First-principles data

We ran HSE on the lanthanum scandium oxide La3ScO6 in R-3, #148 and found that its theoretical minimum direct energy gap is 5.64 eV.
When the (001) surface of Ba2Ca3Si2N6 in C2/m is calculated with r²SCAN (remark: may be polar), the surface energy per unit area is 1.80 J/m^2.
When KGdCuWO6 in P21, #4 is calculated with HSE, the magnetic moment per atom is 0.00 μ_B/atom.
We ran r²SCAN on the niobium rhenium nitride Nb3Re2N6 in P-6m2, #187 and found that its density is 10.75 g/cm3, its decomposition energy ΔEd (compound minus competing phases) is 297 meV per atom, its cohesive energy (E_coh) is 6.25 eV atom⁻¹ and its Fermi-level density of states is 0.31 per eV per atom.
When the (2 1 0) surface plane of cesium bismuth sulfide Cs3BiS4 in Pnma, #62 is calculated with r²SCAN, the surface energy per unit area is 0.15 J/m^2.
When the (11-22) surface plane of calcium yttrium germanide Ca2Y3Ge3 in P63/mcm, #193 is calculated with GGA-PBEsol, the work function φ is 3.10 eV.
We ran HSE on ordered Cd0.8Zn0.2Te0.4Se0.6 in R3m, #160 and found that its theoretical band gap is 0.99 eV.
When the (2 1 0) surface plane of Mn-Sn compound MnSn in Pnma, #62 is calculated with r²SCAN, the surface energy per unit area is 0.65 J/m^2.
We ran r²SCAN on the (01-12) surface of IrAg12Au7Zn8 in R3m and found that its surface energy per unit area is 0.91 J/m^2.
When zircon-type tantalum orthoborate is calculated with HSE, the magnetic moment per atom is 0.00 μ_B/atom.
When Sc4Zr3O12 (scandium zirconate) in R3, #146 is calculated with HSE, the E_form is -3.56 eV atom⁻¹.
We ran HSE on Hf2N2Po in P21/c, #14 and found that its theoretical band gap is 0.78 eV.
When Na2BiSbO6 in Pnn2, #34 is calculated with HSE, the theoretical band gap is 2.51 eV.
When Li3Pr8CuTa4O24 in P-1 is calculated with r²SCAN, the E_form is -3.25 eV atom⁻¹.
We ran r²SCANh on PdSb32O47 in P1, #1 and found that its E_form is -1.34 eV atom⁻¹.
When the barium bismuth oxide Ba3BiO5 in Pmn21, #31 is calculated with r²SCAN+rVV10, the theoretical band gap is 2.02 eV.